First-principles data

We ran r2SCAN meta-GGA on VCrNaO6 in P3 and found that its average volume per atom is 11.7 Å³ per atom.

We ran r2SCAN meta-GGA on Hg2GeTe4 in I-4 and found that its density is 6.95 g/cm3 and its crystal binding energy relative to isolated atoms is 2.13 eV atom⁻¹.

When NiCoP in P4/nmm is calculated with r2SCAN meta-GGA, the magnetic moment is 0.00 μB per atom.

When GaSe (P-6m2) is measured, the size of the birefringence is 0.34. We ran crystal optics for second-harmonic generation (r2SCAN+rVV10's bands, shifted to HSE06's gap) on GaSe in P-6m2 and found that its shortest wavelength generated by phase-matched frequency doubling is 710 nm and its Δn at 2090 nm is 0.323.

We ran HSE06 hybrid DFT on In4SiS4 in I-4 and found that its calculated smallest direct band-gap energy Eg,dir is 2.13 eV.

We ran r2SCAN+rVV10 on ZnRb4O3 in P-1 and found that its E_f is -1.38 eV atom⁻¹.

We ran phonons alone in PBEsol, at 300 K on Ga3RhLa in Cmcm and found that its electron mean free path λ (300 K) is 7.7 nm.

We ran r2SCAN meta-GGA on Cu4Y2Sr3Si3 in P-3m1 and found that its density is 4.33 g/cm3 and its crystal binding energy relative to isolated atoms is 4.04 eV atom⁻¹.

When PbCr2S4 in P2/m is calculated with r2SCAN+rVV10, the magnetic moment is 0.86 μB per atom.

We ran r2SCAN meta-GGA on ZnRu2B in Amm2 and found that its average volume per atom is 11.7 Å³ per atom.

When ordered LiBr0.75Cl0.25 in Pm-3m is calculated with r2SCAN+rVV10, the magnetic moment is 0.00 μB per atom.

When SnCl2F2 in Cmce is calculated with r2SCAN meta-GGA, the Vzz(Cl) is 27.38 10²¹ V/m², the Cl quadrupolar asymmetry parameter ηQ is 0.00, the ³⁵Cl nuclear quadrupole resonance frequency is 27.05 MHz and the CQ(³⁵Cl) is 54.10 MHz.